crystal, symmetry, case, theory, calculated electronic gap between occupied and empty levels [eV]
YScO₂, "R-3m, rhombohedral", -, r2SCAN+rVV10, 0.000
CaNiPt3O8, R-3m, "neutral Ni-on-Pt antisite, 26-atom cell", DFT (r2SCAN), 0.456